Computed values

praseodymium oxytelluride (space group No. 139) was studied in r2SCAN meta-GGA, where its vibrational free energy (50 K) equals 42 meV/atom, its vibrational free energy (100 K) equals 38 meV/atom, its vibrational free energy (200 K) equals 21 meV/atom, its vibrational free energy (298 K) equals -6 meV/atom, its vibrational free energy (600 K) equals -130 meV/atom and its vibrational free energy (1000 K) equals -351 meV/atom.